Calculated properties

With r²SCAN+rVV10, we obtain for the ligand transfer F* + SiFCl3 → Cl* + SiF2Cl2, which hands Cl to a top La atom (originally bonded to 9 F) on (0001) LaF$_3$ (1.33 nm² slab cell) (remark: other bonds change too) a length of the new Cl-La bond in the product of 2.92 Å.